Calculated properties

HfTiCoIn (space group #99), +1% uniaxial strain along [110] | PBEsol | average volume per atom 16.8 Å³ per atom
RbKPb2P2 (space group #156), on the lattice of RbKPb2As2 | PBEsol | electron effective mass 0.32 m_0
MoN (space group Pnma) | WC (remark: doubtful: it includes the strain energy of another functional's geometry) | formation energy -0.58 eV atom⁻¹; vs experimental value: MoN (phase not stated): formation enthalpy -70 kJ/mol
MgLa3O (space group #221), -2% uniaxial strain along [001] | HSE06 | calculated E_gap 0.00 eV
NaAgSe (space group Cmme) | PBEsol | calculated density 4.350 g cm⁻³ | mean NN distance 2.599 Å | cell parameter a 6.944 Å | lattice parameter b 8.216 Å | cell length c 5.615 Å | mean bond length between the Se site and its 2 nearest neighbours 2.449 Å
DySnO (space group #129) | PBEsol+SOC (remark: not the ground state) | D(E) averaged from about 0.2 eV below to about 0.2 eV above EF 2.100 states/eV per atom | maximum site-projected spin moment 4.622 μB | highest atom-resolved orbital moment mL in absolute value 2.918 μB
C11H17NS3 (space group P1) | HISS | calculated E_gap 4.71 eV
NaMoGa2F6 (space group #225) | MS1 | maximum site-projected spin moment 2.558 μB